{"formula": "InGaZnO4", "sg": "P2/m, No. 10", "case": "W_In–Mg_Zn, Ga and Zn ordered in rows, charge +2, spin 1/2, on the In site with 6 O at a mean 2.19 Å, about C1 symmetry, nucleus: Zn with 4 O at 1.96 to 2.06 Å, 3.57 Å from the atom with the most spin", "xc": "PBEsol on HSE06 geometries", "remark": "sensitive to the k-mesh; the isotropic part lacks core polarization", "isotropic ⁶⁷Zn hyperfine coupling a [MHz]": 2.48, "axial ⁶⁷Zn hyperfine coupling b (A∥ = a + 2b) [MHz]": 0.28}
{"formula": "wurtzite ZnO", "sg": "P63mc", "case": "N on O's site next to S on O's site, charge 0, spin 1/2, about Cs symmetry, nucleus: Zn with 3 O at 1.96 Å and 1 S at 2.29 Å, 5.22 Å from the atom with the most spin", "xc": "PBEsol on HSE06 geometries", "remark": "the isotropic part lacks core polarization", "isotropic ⁶⁷Zn hyperfine coupling a [MHz]": 1.37, "axial ⁶⁷Zn hyperfine coupling b (A∥ = a + 2b) [MHz]": 2.05}